Simulation summary

Si vacancy on the Ru/Si-terminated (110) surface of CsCl-type RuSi, ideal bulk termination by DFT-r2SCAN (remark: not checked against measurements) -> Vineyard attempt frequency along [001] 2.4 THz, size of the imaginary frequency along the reaction coordinate at the transition state, migration along [001] 0.6 THz
Si adatom on the Si-terminated C54 TiSi<sub>2</sub>(111) surface, ideal cut, with a the shortest axis and c the longest by DFT-r2SCAN (remark: not checked against measurements; another, rearranged cut of this plane is lower; the path runs obliquely to this direction) -> Vineyard prefactor for hopping across [-110] 9.1 THz, abs(ν‡), imaginary mode at the transition state, across [-110] 2.2 THz
silicon vacancy on the Si/Zr-terminated (111) face of ZrSi in the CrB structure, unreconstructed surface, lowest-energy termination by DFT-r2SCAN (remark: not checked against measurements; uses lower magnetic states in which it wasn't relaxed) -> Vineyard attempt frequency along [1-10] 63 THz, size of the imaginary frequency along the reaction coordinate at the transition state, migration along [1-10] 3.5 THz
Al adatom on Al-terminated L12 Al3Lu(110), unreconstructed surface, lowest-energy termination by DFT-r2SCAN (remark: not checked against measurements; this ideal face wouldn't be stable in equilibrium) -> Vineyard attempt frequency along [001] 28 THz, size of the imaginary frequency along the reaction coordinate at the transition state, migration along [001] 2.7 THz
single Ta adatom on the Si/Ta-terminated surface of the CuAl<sub>2</sub>-type Ta<sub>2</sub>Si(110) slab, unreconstructed surface, lowest-energy termination by DFT-r2SCAN (remark: not checked against measurements; its lowest form is Ta on Si's site plus Si adatom; this ideal face wouldn't be stable in equilibrium) -> Vineyard attempt frequency along [001] 40 THz, size of the imaginary frequency along the reaction coordinate at the transition state, migration along [001] 1.9 THz
silicon vacancy defect on the (100)-oriented surface of MnP-type PdSi terminated by Si atoms, ideal bulk termination by DFT-r2SCAN (remark: not checked against measurements; another, rearranged cut of this plane is lower; this ideal face wouldn't be stable in equilibrium) -> Vineyard attempt frequency along [010] 1.1 THz, size of the imaginary frequency along the reaction coordinate at the transition state, migration along [010] 1.1 THz
Al atom adsorbed on Al–Sc-terminated L12-Al<sub>3</sub>Sc(111), ideal bulk termination by DFT-r2SCAN (remark: not checked against measurements) -> Vineyard pre-exponential factor 5.1 THz, magnitude of the transition-state imaginary frequency ν‡ 2.3 THz
scandium vacancy on the Sc/Si-terminated (001) face of ScSi in the CrB structure, ideal bulk termination by DFT-r2SCAN (remark: not checked against measurements; a lower path may exist) -> Vineyard attempt frequency along [100] 15 THz, size of the imaginary frequency along the reaction coordinate at the transition state, migration along [100] 2.6 THz
Al vacancy on the Al termination of I4/mmm-phase Al<sub>4</sub>Ca(112), unreconstructed surface, lowest-energy termination by DFT-r2SCAN (remark: not checked against measurements; a lower path may exist; uses lower magnetic states in which it wasn't relaxed) -> Vineyard prefactor for hopping across [-110] 120 THz, abs(ν‡), imaginary mode at the transition state, across [-110] 2.7 THz
Si vacancy on the Si termination of I4/mmm-phase Pt<sub>2</sub>Si(001), unreconstructed surface, lowest-energy termination by DFT-r2SCAN (remark: not checked against measurements; this ideal face wouldn't be stable in equilibrium) -> Vineyard pre-exponential factor 35 THz, magnitude of the transition-state imaginary frequency ν‡ 2.4 THz
the Al adatom on Al/Ru-terminated Os2Al3-type Ru2Al3(110), ideal cut by DFT-r2SCAN (remark: not checked against measurements; a lower path may exist; this ideal face wouldn't be stable in equilibrium; uses lower magnetic states in which it wasn't relaxed) -> Vineyard prefactor for hopping across [-110] 30 THz, abs(ν‡), imaginary mode at the transition state, across [-110] 3.3 THz
Al adatom on Al/Pt-terminated fluorite PtAl2(110), ideal bulk termination by DFT-r2SCAN (remark: not checked against measurements; this ideal face wouldn't be stable in equilibrium) -> Vineyard prefactor for hopping across [-110] 34 THz, abs(ν‡), imaginary mode at the transition state, across [-110] 1.2 THz
the Rh adatom on Si-terminated MnP-type RhSi(001), ideal cut, lowest-energy termination by DFT-r2SCAN (remark: not checked against measurements; its lowest form is Si vacancy plus Si adatom plus Rh adatom; a lower path may exist; may depend on the cell's size; this ideal face wouldn't be stable in equilibrium) -> Vineyard prefactor for hopping across [010] 62 THz, abs(ν‡), imaginary mode at the transition state, across [010] 1.8 THz
silicon adatom on the hafnium/silicon-terminated (001) face of C49-type HfSi<sub>2</sub>, ideal bulk termination by DFT-r2SCAN (remark: not checked against measurements; uses lower magnetic states in which it wasn't relaxed; this ideal face wouldn't be stable in equilibrium) -> Vineyard attempt frequency along [100] 11 THz, size of the imaginary frequency along the reaction coordinate at the transition state, migration along [100] 2.1 THz
Mo adatom on Mo/Si-terminated A15 Mo3Si(100), unreconstructed surface, lowest-energy termination by DFT-r2SCAN (remark: not checked against measurements) -> Vineyard attempt frequency (along the slower of two perpendicular surface axes) 2.6 THz, magnitude of the saddle's imaginary frequency (along the slower of two perpendicular surface axes) 2.0 THz
silicon adatom on the niobium/silicon-terminated (11-20) face of C40-type NbSi<sub>2</sub>, unreconstructed surface, lowest-energy termination by DFT-r2SCAN (remark: not checked against measurements; this ideal face wouldn't be stable in equilibrium) -> Vineyard attempt frequency along [001] 44 THz, size of the imaginary frequency along the reaction coordinate at the transition state, migration along [001] 2.3 THz
Lu adatom on Al/Lu-terminated C15 Al2Lu(110), unreconstructed surface, lowest-energy termination by DFT-r2SCAN (remark: not checked against measurements; its lowest form is Lu on Al's site plus Al adatom; a lower path may exist; uses lower magnetic states in which it wasn't relaxed; a lower electronic state may exist; this ideal face wouldn't be stable in equilibrium) -> Vineyard prefactor for hopping across [-110] 12 THz, abs(ν‡), imaginary mode at the transition state, across [-110] 1.3 THz
the Si vacancy on Y-terminated CrB-type YSi(010), ideal cut, lowest-energy termination by DFT-r2SCAN (remark: not checked against measurements; uses lower magnetic states in which it wasn't relaxed; this ideal face wouldn't be stable in equilibrium) -> Vineyard prefactor for hopping across [001] 33 THz, abs(ν‡), imaginary mode at the transition state, across [001] 2.6 THz
the Al adatom on Al-terminated CsCl-type RuAl(100), ideal cut, lowest-energy termination by DFT-r2SCAN (remark: not checked against measurements; uses lower magnetic states in which it wasn't relaxed) -> Vineyard pre-exponential factor 1.1 THz, magnitude of the transition-state imaginary frequency ν‡ 1.6 THz
single Ti adatom on the Si/Ti-terminated surface of the FeB-type TiSi(001) slab, unreconstructed surface, lowest-energy termination by DFT-r2SCAN (remark: not checked against measurements; its lowest form is Ti on Si's site plus Si adatom; may include the magnetism of the slab's underside; uses lower magnetic states in which it wasn't relaxed; this ideal face wouldn't be stable in equilibrium) -> Vineyard attempt frequency along [010] 2.5 THz, size of the imaginary frequency along the reaction coordinate at the transition state, migration along [010] 0.8 THz
palladium silicide [P-62m], paired Pd and Si vacancies by DFT-r2SCAN (remark: not checked against measurements; the vibrations may not be converged with the k-points; a lower path may exist; may depend on the cell's size; the crystal distorts easily, so it may depend on the cell; may be far off, as the crystal is nearly unstable; an unusually small prefactor, for which the harmonic approximation is untested) -> Vineyard attempt frequency along c 0.054 THz
the Si adatom on Hf/Si-terminated FeB-type HfSi(110), ideal cut by DFT-r2SCAN (remark: not checked against measurements; another, rearranged cut of this plane is lower; this ideal face wouldn't be stable in equilibrium) -> Vineyard attempt frequency along [001] 8.5 THz, size of the imaginary frequency along the reaction coordinate at the transition state, migration along [001] 2.7 THz
surface vacancy in fcc Ir(331), ideal bulk termination by DFT-r2SCAN (remark: not checked against measurements) -> Vineyard prefactor for hopping across [-110] 22 THz, abs(ν‡), imaginary mode at the transition state, across [-110] 2.6 THz
Al adatom on Al/Ta-terminated D022 Al3Ta(112), ideal bulk termination by DFT-r2SCAN (remark: not checked against measurements; uses lower magnetic states in which it wasn't relaxed) -> Vineyard attempt frequency along [11-1] 2.1 THz, size of the imaginary frequency along the reaction coordinate at the transition state, migration along [11-1] 2.5 THz